[RPBE] isolated Co adatom at the B-type step (triangular microfacet) on Al(111) (remark: the same calculation in r2SCAN+rVV10 missed its lab check on barriers; the adatom is metastable, as it's lower once it enters or rearranges the surface; it may sink or react before it hops): E_d on the upper terrace (hop mechanism) = 0.177 eV, energy barrier for an adatom at the upper step edge to hop down to the lower terrace = 0.362 eV, additional step-edge barrier for hopping down, taken as descent saddle energy minus terrace saddle energy = 0.351 eV, energy barrier for an adatom at the upper step edge to descend by exchange with a step-edge atom = 0.011 eV, ES barrier for descent by exchange, E_saddle(step) − E_saddle(terrace) = 0.000 eV
[DD-r2SCAN] monoclinic ZrO2 (space group P21/c), F on O's site next to Ti on Zr's site, in its lowest form at each charge (remark: not checked against measurements): lowest principal value of the elastic dipole tensor for q = +1, E_F = E_VBM (positive = expansive) = -12.8 eV, intermediate principal value of the elastic dipole tensor (positive = expansive) for charge state +1, Fermi level at the VBM = -5.8 eV, highest principal component of the elastic dipole tensor, P_max (charge state +1, Fermi level at the valence band maximum, positive for expansion of the host) = -4.8 eV